* Rb3Cr(OH)6 (R-3c, no. 167): r2SCAN+U shear modulus μ 14.2 GPa, E-modulus 36.5 GPa, Poisson's ratio 0.29, density 3.36 g/cc, B 27.3 GPa, Ranganathan–Ostoja-Starzewski anisotropy index 0.40